## Pm-3m ScF3(110) on P42/mnm SnO2(100)
r2SCAN+rVV10 with HSE06 band edges results
valence offset (film less substrate): -2.35 eV
conduction offset (film less substrate): 3.59 eV

## R-3m B13C2(01-12) on R3c BiFeO3(11-20)
r2SCAN+rVV10 with HSE06 band edges results
remark: this method failed a lab check: a barrier's change between two metals on one substrate
electron barrier: 1.22 eV
hole barrier: 2.16 eV

## Zr2Ag3 in P4/nmm
DFT-r2SCAN results
density: 8.69 g/cm³
energy above competing phases: 15 meV/atom
cohesive energy: 4.08 eV/atom
states at Fermi level: 0.31 per eV per atom

## rubidium auride oxide (110) [Pm-3m]/tin tungstate (010) [Pnna] heterojunction
r2SCAN+rVV10 with HSE06 band edges results
valence offset (film less substrate): 0.905 eV
conduction offset (film less substrate): 0.0999 eV

## lithium gallate (010) (β-NaFeO2 type)/copper (001) interface
r2SCAN+rVV10 with HSE06 band edges results
electron barrier: 1.68 eV

## AlAs1−xPx (x = 0.625)–AlxGa1−xAs (x = 0.6875) heterointerface on GaAs0.875P0.125(110)
HSE06+SOC results
electron barrier from the first layer into the second: 0.329 eV
hole barrier from the first layer into the second: -0.449 eV
calculated first layer's gap: 2.01 eV
calculated second layer's gap: 1.89 eV

## tantalum monoboride (001) [Cmcm]/Ca2PI (0001) [R-3m] interface
r2SCAN+rVV10 results
remark: this method failed a lab check: work of separation
work of separation: 0.569 J/m²

## In0.5Ga0.5As0.3125P0.6875–In0.25Al0.4375Ga0.3125As heterointerface on In0.25Al0.75As(001)
HSE06+SOC results
electron barrier from the first layer into the second: 0.141 eV
hole barrier from the first layer into the second: -0.00714 eV
calculated first layer's gap: 1.41 eV
calculated second layer's gap: 1.54 eV